[r2SCAN on r2SCAN+rVV10 geometries] H-terminated Ge(100)-(2×1) (one H per dimer atom), In atom (in C2H6In; bonded to 2 C, and to Ge of the surface) of reacted InMe3 (split into C2H6In (on Ge) and CH3 (on Ge)), adsorbate coverage of 0.78 per nm² (remark: other products may be lower): ground-state q_Bader(In) = 1.01 e, QTAIM charge of In in the presence of the core hole, including the hole's charge = 1.22 e, ΔN_Bader of the adsorbate (core-hole state minus ground state, overestimates charge transfer) = 0.52
[DFT-r2SCAN] Rh (Fm-3m), cleavage through a sheet of In on Rh sites in the (111) plane, 4.0 In per nm² or 1 per 4 primitive cells of the plane, neutral cell, cut between atomic planes 2.19 Å apart, with In in the crystal before cleaving (remark: r2SCAN probably overstates the clean faces' magnetism): q_Bader(In) = 0.87 e, shortest In-Rh interatomic distance = 2.687 Å, out-of-plane expansion at the sheet = 0.14 Å